{"compound": "Ge₃C", "space_group": "P3m1, no. 156", "method": "GFN1-xTB (tight binding)", "G_Hill [GPa]": 31.64, "Young's modulus (Voigt–Reuss–Hill average) [GPa]": 85.41, "elastic stiffness coefficient c11 [GPa]": 128.9, "elastic stiffness coefficient c12 [GPa]": 82.46, "elastic stiffness coefficient c13 [GPa]": 57.41, "elastic stiffness coefficient c33 [GPa]": 208.1}
{"compound": "PbCsSbBr₆", "space_group": "P312, no. 149", "method": "MACE-MPA-0 (machine-learned potential)", "G_Hill [GPa]": 2.45, "Young's modulus (Voigt–Reuss–Hill average) [GPa]": 6.63, "elastic stiffness coefficient c11 [GPa]": 12.95, "elastic stiffness coefficient c12 [GPa]": 8.29, "elastic stiffness coefficient c13 [GPa]": 5.20, "elastic stiffness coefficient c33 [GPa]": 8.60}
{"compound": "Y₂Mg₃O₆", "space_group": "R3m, no. 160", "method": "DFT-PBEsol", "G_Hill [GPa]": 49.20, "Young's modulus (Voigt–Reuss–Hill average) [GPa]": 129.3, "elastic stiffness coefficient c11 [GPa]": 198.6, "elastic stiffness coefficient c12 [GPa]": 109.7, "elastic stiffness coefficient c13 [GPa]": 71.79}
{"compound": "AlPtMo₃Ti₃", "space_group": "R3, no. 146", "method": "PET-MAD-S 1.6 (machine-learned potential)", "G_Hill [GPa]": 85.60, "Young's modulus (Voigt–Reuss–Hill average) [GPa]": 221.5, "elastic stiffness coefficient c11 [GPa]": 287.6, "elastic stiffness coefficient c12 [GPa]": 116.8, "elastic stiffness coefficient c13 [GPa]": 130.4, "elastic stiffness coefficient c33 [GPa]": 279.4}
{"compound": "AuSnAs", "space_group": "R3m", "method": "PET-MAD-S 1.6+D3(BJ) (machine-learned potential)", "G_Hill [GPa]": 16.43, "Young's modulus (Voigt–Reuss–Hill average) [GPa]": 44.47, "elastic stiffness coefficient c11 [GPa]": 59.77, "elastic stiffness coefficient c12 [GPa]": 23.17, "elastic stiffness coefficient c13 [GPa]": 34.52, "elastic stiffness coefficient c33 [GPa]": 233.3}
{"compound": "AlRbPH", "space_group": "P6₃mc, no. 186", "method": "DFT-PBEsol", "G_Hill [GPa]": 26.12, "Young's modulus (Voigt–Reuss–Hill average) [GPa]": 64.58, "elastic stiffness coefficient c11 [GPa]": 88.19, "elastic stiffness coefficient c12 [GPa]": 33.85, "elastic stiffness coefficient c13 [GPa]": 19.78}
{"compound": "MoVP₂", "space_group": "Imm2, no. 44", "method": "PET-MAD-S 1.6 (machine-learned potential)", "G_Hill [GPa]": 109.6, "Young's modulus (Voigt–Reuss–Hill average) [GPa]": 274.2, "Poisson's ratio ν_H in the Hill approximation": 0.251, "v_L (polycrystal) [km s⁻¹]": 7.251, "v_t (polycrystal) [km s⁻¹]": 4.180, "Debye temperature Θ_D from the average sound velocity [K]": 575.8}
{"compound": "TaAu", "space_group": "Cmcm", "method": "PET-OMat-S (machine-learned potential)", "G_Hill [GPa]": 45.99, "Young's modulus (Voigt–Reuss–Hill average) [GPa]": 127.5, "Poisson's ratio ν_H in the Hill approximation": 0.386, "v_L (polycrystal) [km s⁻¹]": 3.739, "v_t (polycrystal) [km s⁻¹]": 1.609, "Debye temperature Θ_D from the average sound velocity [K]": 207.8}
{"compound": "TiCu2Al", "space_group": "P2/m", "method": "SevenNet-l3i5 (machine-learned potential)", "G_Hill [GPa]": 35.81, "Young's modulus (Voigt–Reuss–Hill average) [GPa]": 96.55, "Poisson's ratio ν_H in the Hill approximation": 0.348, "v_L (polycrystal) [km s⁻¹]": 5.091, "v_t (polycrystal) [km s⁻¹]": 2.457, "Debye temperature Θ_D from the average sound velocity [K]": 340.1}
{"compound": "Al₂InP₂As", "space_group": "P3m1, no. 156", "method": "PET-MAD-S 1.6+D3(BJ) (machine-learned potential)", "G_Hill [GPa]": 38.17, "Young's modulus (Voigt–Reuss–Hill average) [GPa]": 97.32, "elastic stiffness coefficient c11 [GPa]": 130.2, "elastic stiffness coefficient c12 [GPa]": 47.22, "elastic stiffness coefficient c13 [GPa]": 37.03, "elastic stiffness coefficient c33 [GPa]": 145.0}
{"compound": "PbCoNb", "space_group": "F-43m, no. 216", "method": "DFT-PBEsol", "G_Hill [GPa]": 67.44, "Young's modulus (Voigt–Reuss–Hill average) [GPa]": 177.5, "elastic stiffness coefficient c11 [GPa]": 291.1, "elastic stiffness coefficient c12 [GPa]": 96.19, "elastic stiffness coefficient c44 [GPa]": 52.50}
{"compound": "Al₂NiRu", "space_group": "Fm-3m, no. 225", "method": "PET-OMat-S (machine-learned potential)", "G_Hill [GPa]": 83.99, "Young's modulus (Voigt–Reuss–Hill average) [GPa]": 217.9, "elastic stiffness coefficient c11 [GPa]": 251.1, "elastic stiffness coefficient c12 [GPa]": 143.1, "elastic stiffness coefficient c44 [GPa]": 113.0, "Poisson's ratio ν_H in the Hill approximation": 0.297}
{"compound": "CsCu2BiCl6", "space_group": "R-3", "method": "SevenNet-0 (machine-learned potential)", "G_Hill [GPa]": 3.09, "Young's modulus (Voigt–Reuss–Hill average) [GPa]": 8.61, "elastic stiffness coefficient c11 [GPa]": 18.66, "elastic stiffness coefficient c12 [GPa]": 10.73, "elastic stiffness coefficient c13 [GPa]": 11.50, "elastic stiffness coefficient c33 [GPa]": 14.80}
{"compound": "Ga₂In₂AsSbP₂", "space_group": "Pm, no. 6", "method": "DFT-PBEsol", "G_Hill [GPa]": 32.26, "Young's modulus (Voigt–Reuss–Hill average) [GPa]": 82.46, "maximum phonon frequency at Γ (simulation cell) [cm^-1]": 353.2, "excess enthalpy over a mechanical mixture of Pm In₂Ga₂AsSb₃ and Pm In₂Ga₂AsP₃ [meV per atom]": 8.328, "Poisson's ratio ν_H in the Hill approximation": 0.278, "Vickers hardness predicted by an empirical model [GPa]": 4.872}
{"compound": "AlGaScN₃", "space_group": "I4mm, no. 107", "method": "PET-OMat-S (machine-learned potential)", "G_Hill [GPa]": 142.3, "Young's modulus (Voigt–Reuss–Hill average) [GPa]": 348.2, "elastic stiffness coefficient c11 [GPa]": 419.1, "elastic stiffness coefficient c12 [GPa]": 39.73, "elastic stiffness coefficient c13 [GPa]": 157.2, "elastic stiffness coefficient c33 [GPa]": 345.4}
{"compound": "Zr3FeRh2", "space_group": "P4/mmm", "method": "SevenNet-0 (machine-learned potential)", "remark": "doubtful: it relaxed to a cell whose proportions differ from the given one's by over 8%", "G_Hill [GPa]": 23.97, "Young's modulus (Voigt–Reuss–Hill average) [GPa]": 68.49, "elastic stiffness coefficient c11 [GPa]": 174.5, "elastic stiffness coefficient c12 [GPa]": 146.0, "elastic stiffness coefficient c13 [GPa]": 149.9, "elastic stiffness coefficient c33 [GPa]": 212.0}
{"compound": "HgZn₂O₃", "space_group": "R-3m, no. 166", "method": "SevenNet-0 (machine-learned potential)", "G_Hill [GPa]": 14.97, "Young's modulus (Voigt–Reuss–Hill average) [GPa]": 43.11, "elastic stiffness coefficient c11 [GPa]": 127.3, "elastic stiffness coefficient c12 [GPa]": 110.0, "elastic stiffness coefficient c13 [GPa]": 86.85, "elastic stiffness coefficient c33 [GPa]": 308.9}
{"compound": "InTl₃K₂I₆", "space_group": "C2, no. 5", "method": "PET-OMAD-S (machine-learned potential)", "G_Hill [GPa]": 5.79, "Young's modulus (Voigt–Reuss–Hill average) [GPa]": 15.39, "Poisson's ratio ν_H in the Hill approximation": 0.329, "v_L (polycrystal) [km s⁻¹]": 2.075, "v_t (polycrystal) [km s⁻¹]": 1.047, "Debye temperature Θ_D from the average sound velocity [K]": 101.3}
{"compound": "Sc3SiC", "space_group": "Pm-3m", "method": "SevenNet-l3i5 (machine-learned potential)", "G_Hill [GPa]": 62.10, "Young's modulus (Voigt–Reuss–Hill average) [GPa]": 157.5, "elastic stiffness coefficient c11 [GPa]": 247.2, "elastic stiffness coefficient c12 [GPa]": 45.93, "elastic stiffness coefficient c44 [GPa]": 44.47, "Poisson's ratio ν_H in the Hill approximation": 0.268}
{"compound": "BeMg3SeS3", "space_group": "Cm", "method": "PET-OMat-S (machine-learned potential)", "G_Hill [GPa]": 22.49, "Young's modulus (Voigt–Reuss–Hill average) [GPa]": 59.59, "maximum phonon frequency at Γ (simulation cell) [cm^-1]": 475.3, "Poisson's ratio ν_H in the Hill approximation": 0.325, "v_L (polycrystal) [km s⁻¹]": 5.935, "v_t (polycrystal) [km s⁻¹]": 3.022}
{"compound": "GaAgZr₂", "space_group": "Fm-3m, no. 225", "method": "DFT-PBEsol", "G_Hill [GPa]": 26.66, "Young's modulus (Voigt–Reuss–Hill average) [GPa]": 74.64, "elastic stiffness coefficient c11 [GPa]": 132.7, "elastic stiffness coefficient c12 [GPa]": 120.0, "elastic stiffness coefficient c44 [GPa]": 61.83, "Poisson's ratio ν_H in the Hill approximation": 0.400}
{"compound": "Mg₃PbTeSSe₂", "space_group": "Cm, no. 8", "method": "DFT-PBEsol", "G_Hill [GPa]": 10.30, "Young's modulus (Voigt–Reuss–Hill average) [GPa]": 27.99, "Poisson's ratio ν_H in the Hill approximation": 0.358, "v_L (polycrystal) [km s⁻¹]": 3.269, "v_t (polycrystal) [km s⁻¹]": 1.537}
{"compound": "Sc3BrCl2I6", "space_group": "Cm", "method": "rVV10", "G_Hill [GPa]": 3.09, "Young's modulus (Voigt–Reuss–Hill average) [GPa]": 8.39, "maximum phonon frequency at Γ (simulation cell) [cm^-1]": 410.7, "excess enthalpy over a mechanical mixture of Cm ScBrI₂ and Cm ScClI₂ [meV per atom]": 0.142, "Poisson's ratio ν_H in the Hill approximation": 0.356}
{"compound": "VFe2Rh", "space_group": "I4/mmm", "method": "MACE-MPA-0 (machine-learned potential)", "G_Hill [GPa]": 62.28, "Young's modulus (Voigt–Reuss–Hill average) [GPa]": 166.4, "elastic stiffness coefficient c11 [GPa]": 217.4, "elastic stiffness coefficient c12 [GPa]": 176.5, "elastic stiffness coefficient c13 [GPa]": 132.3, "elastic stiffness coefficient c33 [GPa]": 215.6}
{"compound": "KN₃", "space_group": "P4/mmm, no. 123", "method": "PET-OMat-S (machine-learned potential)", "G_Hill [GPa]": 7.13, "Young's modulus (Voigt–Reuss–Hill average) [GPa]": 19.04, "elastic stiffness coefficient c11 [GPa]": 31.42, "elastic stiffness coefficient c12 [GPa]": 5.68, "elastic stiffness coefficient c13 [GPa]": 8.86, "elastic stiffness coefficient c33 [GPa]": 80.29}
{"compound": "Ga₂AgLiS₄", "space_group": "I-42m, no. 121", "method": "DFT-PBEsol", "G_Hill [GPa]": 22.91, "Young's modulus (Voigt–Reuss–Hill average) [GPa]": 60.90, "elastic stiffness coefficient c11 [GPa]": 78.50, "elastic stiffness coefficient c12 [GPa]": 56.83, "elastic stiffness coefficient c13 [GPa]": 45.77}
{"compound": "Ga3Al2PAs4", "space_group": "R3m", "method": "PET-MAD-S 1.6 (machine-learned potential)", "G_Hill [GPa]": 41.57, "Young's modulus (Voigt–Reuss–Hill average) [GPa]": 103.6, "elastic stiffness coefficient c11 [GPa]": 131.6, "elastic stiffness coefficient c12 [GPa]": 40.29, "elastic stiffness coefficient c13 [GPa]": 32.16, "elastic stiffness coefficient c33 [GPa]": 141.4}
{"compound": "PbCdLi₂O₄", "space_group": "I-42m, no. 121", "method": "DFT-PBEsol", "G_Hill [GPa]": 21.44, "Young's modulus (Voigt–Reuss–Hill average) [GPa]": 57.38, "elastic stiffness coefficient c11 [GPa]": 158.0, "elastic stiffness coefficient c12 [GPa]": 71.41, "elastic stiffness coefficient c13 [GPa]": 60.29}
{"compound": "Mg3NSb", "space_group": "Pm-3m", "method": "DFT-PBEsol", "G_Hill [GPa]": 64.64, "Young's modulus (Voigt–Reuss–Hill average) [GPa]": 154.3, "elastic stiffness coefficient c11 [GPa]": 153.4, "elastic stiffness coefficient c12 [GPa]": 49.11, "elastic stiffness coefficient c44 [GPa]": 74.62}
{"compound": "Ga4Al3Sb4As3", "space_group": "R3m", "method": "MACE-MPA-0 (machine-learned potential)", "G_Hill [GPa]": 26.33, "Young's modulus (Voigt–Reuss–Hill average) [GPa]": 68.16, "elastic stiffness coefficient c11 [GPa]": 95.90, "elastic stiffness coefficient c12 [GPa]": 36.22, "elastic stiffness coefficient c13 [GPa]": 31.06, "elastic stiffness coefficient c33 [GPa]": 108.9}
{"compound": "Pt₅Ru", "space_group": "C2/m, no. 12", "method": "PET-MAD-S 1.6 (machine-learned potential)", "G_Hill [GPa]": 68.11, "Young's modulus (Voigt–Reuss–Hill average) [GPa]": 185.7, "Poisson's ratio ν_H in the Hill approximation": 0.363, "v_L (polycrystal) [km s⁻¹]": 3.996, "v_t (polycrystal) [km s⁻¹]": 1.852, "Debye temperature Θ_D from the average sound velocity [K]": 251.8}
{"compound": "In2Al2AsBi3", "space_group": "R3m", "method": "PET-MAD-S 1.6 (machine-learned potential)", "G_Hill [GPa]": 22.37, "Young's modulus (Voigt–Reuss–Hill average) [GPa]": 57.43, "elastic stiffness coefficient c11 [GPa]": 78.08, "elastic stiffness coefficient c12 [GPa]": 29.28, "elastic stiffness coefficient c13 [GPa]": 24.60, "elastic stiffness coefficient c33 [GPa]": 84.58}